Computed values

PBEsol predicts that cubic BaCuZn3 (Pm-3m) has a mean atomic volume of 21 A^3/atom.